First-principles data

When a neutral O vacancy (site 1 of 4) in MgV2P2O10 [C2/m] (30-atom cell) is calculated with GGA-PBEsol (remark: doubtful), the largest on-site spin moment is 1.889 μ_B.
We ran r²SCAN on ScVO3 [R-3] and found that its largest on-site spin moment is 1.628 μ_B.
When the CrLiSe₂ (11-20) surface [R-3m] (d_slab = 11.0 Å) is calculated with r2SCAN+rVV10, the largest on-site spin moment is 3.099 μ_B.
When Cr₄MnS₈Zn [I-4m2] is calculated with PBEsol+U, the largest on-site spin moment is 4.457 μ_B.
When Be substituting for C in C [Fd-3m] (1 in 54) is calculated with mBJ, the largest on-site spin moment is 0.310 μ_B.
We ran GAM on FeLa₂NaO₆ [R-3] and found that its largest on-site spin moment is 2.620 μ_B.
When N(O) (5-fold site) in Ca₆O₈Ti [Fm-3m] (6.25% N doping) is calculated with LAK (remark: doubtful: the cells may be in different spin or electronic states, so their differences needn't come from the stated change), the largest on-site spin moment is 0.583 μ_B.
We ran PBEsol+SOC on perovskite GdO₃Sc and found that its largest on-site spin moment is 6.740 μ_B and its maximum absolute site-resolved orbital moment m_orb is 0.017 μ_B.